Computed values

LAK on r2SCAN geometries run on amorphous In-Zn oxide (In:Zn = 5:1), O atom (bonded to 4 In; 2.88 Å from the defect) at an O vacancy holding two H (charge 0; as two H on metals; the missing O was bonded to 2 In and 1 Zn; nearest metals Zn at 1.9 Å, In at 2.2 Å, In at 2.4 Å, Zn at 3.2 Å and In at 3.4 Å) (remark: such values missed their lab check; a learned potential made the glass; the structure isn't a minimum in HSE06) finished: C_Q (e²qQ/h) of ¹⁷O = -1.76 MHz
HSE06 on r2SCAN geometries run on isolated W atom dissolved in bond-switching-generated amorphous SiO₂ of standard density, q = 0, cell-to-cell mean (remark: not checked against measurements; the glass is a bond-switching model; a lower path may be missing; an electronic state is unsure) finished: E_m (10 Å, from lowest-energy site) = 3.56 eV
hybrid DFT (HSE06) run on GaN (gallium nitride), Sc substituting for Ga complexed with a native N interstitial, most stable geometry for each charge state (remark: not checked against measurements) finished: formation energy change ΔE_form of the defect in charge state 0 for a -1.5% hydrostatic change in cell volume = 298 meV, formation energy change ΔE_form of the defect in charge state 0 for a +1.5% hydrostatic change in cell volume = -291 meV, change in defect formation energy at -2% biaxial strain in the (001) plane for charge state 0 = 766 meV, change in defect formation energy at +2% biaxial strain in the (001) plane for charge state 0 = -757 meV, strain-induced shift in formation energy for the lowest-energy defect orientation, uniaxial stress along [100], -1% strain, q = 0 = 57 meV, strain-induced shift in formation energy for the lowest-energy defect orientation, uniaxial stress along [100], +1% strain, q = 0 = -167 meV
optB88-vdW on rev-vdW-DF2 geometries run on uncovered β-Mo₂N (001) surface, ordered monolayer of the carboxylic acid C5H10O2 (R-COOH → RCOO* + ½ H2, R = butyl), surface density 5.54 molecules per nm², 1 in each cell (remark: not checked against measurements; r2SCAN+rVV10's magnetism here may be an artefact; the uncoated surface has a lower, rebuilt form) finished: ΔE_rxn per molecule (vs uncoated surface + gas, negative if favourable) = -2.94 eV
harmonic transition-state theory on optB88-vdW//rev-vdW-DF2 run on the reaction Cu(dmap)2* → Cu(CH3N(CH3)CH2CH(CH2)O)(dmap)* + H* on Al-terminated θ-CuAl2(001) precovered with 2.7 C2H5 per nm², 1.83 nm² cell, dmap: 1-dimethylamino-2-propoxide (remark: the same calculation in rev-vdW-DF2 missed its lab check on clean surfaces' barriers; the surface itself rearranges; may be too fast, as any rise to the separated fragments isn't counted) finished: log₁₀ of the reaction probability per gas-surface collision at 300 °C, without blocking by the layer = 0.0
PBE0-D3(BJ)/SMD//B3LYP-D4 run on aqueous-phase Si–N bond scission by F⁻/NH₄⁺ in the SiN_x model cluster Si(NH₂)F₂-N(SiH₃)₂, 3 additional explicit water molecules, 1 M preassociated etchant, associative pathway (remark: this method missed its lab check) finished: free energy of the H-transfer transition state TS4 relative to the isolated reactants at 25 °C = -19.4 kJ/mol, Gibbs free energy of the fourth intermediate (adduct) relative to the separated reactants at 25 °C = -17.4 kJ/mol, free energy of TS5 (Si-N bond breaking) at 25 °C with respect to the separated reactants = -6.3 kJ/mol, Gibbs free energy of the product complex relative to the separated reactants at 25 °C = -58.8 kJ/mol
r2SCAN with half a core hole run on non-crystalline Ga-Zn oxide of metal composition Ga:Zn = 5:1, O atom (of a hydroxyl; neighbours Ga at 1.90 Å (which has 4 O), Zn at 1.97 Å (4 O); H at 1.032 Å; 1.03 Å from the defect) at interstitial H (charge +1; as a hydroxyl; nearest metals Ga at 2.3 Å, Zn at 2.3 Å, Ga at 2.7 Å, Ga at 3.0 Å and Ga at 3.6 Å) (remark: such values missed their lab check; a learned potential made the glass) finished: O K-edge NEXAFS onset shift referenced to the same atom without the defect = 1.14 eV, ΔE_centroid (O K-edge XAS, relative to the same atom without the defect) = 1.52 eV
RPBE//rev-vdW-DF2 run on SiH₂I₂* → SiH₂I* + I* on the Si-terminated CoSi₂(111) surface with 3.6 CO/nm² preadsorbed, in-plane cell area 1.12 nm² (remark: the reactant is unbound in this method, so this means little) finished: barrier height from the adsorbed reactant to the transition state = 0.53 eV
DFT (r2SCAN) run on non-crystalline In-Zn oxide of metal composition In:Zn = 1:1, In atom (neighbours O at 2.08, 2.08, 2.09 and 2.15 Å; nearest metal Zn at 3.27 Å; 1.75 Å from the defect) at an O vacancy (charge +2; the missing O was bonded to 4 In; nearest metals In at 1.7 Å, In at 2.5 Å, In at 2.7 Å, In at 2.7 Å and Zn at 3.5 Å) (remark: such values missed their lab check, which had only other elements; a learned potential made the glass; the structure isn't a minimum in HSE06) finished: nuclear quadrupole interaction constant C_Q(¹¹⁵In) = 204 MHz, η (EFG) = 0.57
RPBE//rev-vdW-DF2 run on the reaction SiBr3* → SiBr2* + Br* on Si-terminated Mo5Si3(110) (remark: not checked against measurements) finished: reaction energy at infinite separation of the adsorbed species = -1.40 eV
RPBE-D3//r2SCAN+rVV10 run on clean monoclinic HfO₂(-111) substrate after Br₂ adsorption, intact molecule, surface coverage 0.76 nm^-2 (remark: not checked against measurements; at best metastable, as a reacted form is lower in r2SCAN+rVV10) finished: adsorption energy, negative when adsorption is favourable = -0.67 eV
hybrid DFT (HSE06) run on Si vacancy near the interface of nitrided SiO2 on Si0.75Ge0.25(110) strained to Si, d_int = 2.7 Å in Si₀.₇₅Ge₀.₂₅ (interface #1), 1NN shell: 2 Ge, 2 Si (remark: one site in one model; shallow levels aren't counted; a nearby site is lower; a lower state of another sort isn't counted; the defect moves or rebonds away from this site; includes a wider rearrangement of the stack; its rebonding leaves an atom further out short of a bond) finished: equilibrium charge state with E_F = E_VBM of Si₀.₇₅Ge₀.₂₅ = 1 e, most stable defect charge when the Fermi energy is at the bottom of the Si₀.₇₅Ge₀.₂₅ conduction band = -1 e
LAK on r2SCAN+rVV10 geometries run on 2H-MoS₂ (P63/mmc) with 6.25% of the S atoms replaced by Se (2.3×10²¹ cm⁻³), neutral dopants periodically arranged in the layered bulk, cell fixed to the undoped r2SCAN+rVV10 one, spin-orbit interaction omitted (remark: not checked against measurements) finished: host-band free-carrier count per dopant = 0.00
r2SCAN+rVV10 run on otherwise clean Ge(001)-(2×1) surface, reaction CH2* → CH* + H* (decomposition of an adsorbed fragment; the group's H moves to a surface Ge atom that is bonded to its site) bridging neighbouring atoms of two dimers in one row (Ge and Ge), A = 2.56 nm² per surface cell (remark: the surface rearranged as it relaxed) finished: ZPE contribution to the activation energy = -0.21 eV
DD-RSH-CAM run on orthorhombic germanium selenide, C in an interstitial position (remark: a lower state may be missing; a charge may not be stable; this method missed its lab check) finished: (+2/+1) defect level above the top of the valence band = 0.30 eV
ωB97M-V/SMD//B3LYP-D4 run on aqueous wet-etch step in which two HF together break the Si-O bond of the SiO₂ model Si(OSiH₃)(OH)₂-OH, 3 additional explicit water molecules, 1 M preassociated etchant, associative pathway (remark: this method missed its lab check) finished: Gibbs free energy of the reactant complex relative to the separated reactants at 25 °C = 24.6 kJ/mol, Gibbs energy of activation for TS1 measured from the separated reactants (Si-F formation and H transfer, 25 °C) = 57.1 kJ/mol, G(first intermediate, adduct) − G(separated reactants) at 25 °C = 40.2 kJ/mol, free energy at 25 °C of the second activated complex (3 hydrogen transfers) relative to the sum of the individual reactant free energies = 44.3 kJ/mol, Gibbs free energy change from the separated reactants to the second intermediate, an adduct, at 25 °C = 17.6 kJ/mol, G_rel of the 3rd intermediate (adduct, T = 25 °C, zero at isolated reactants) = 22.6 kJ/mol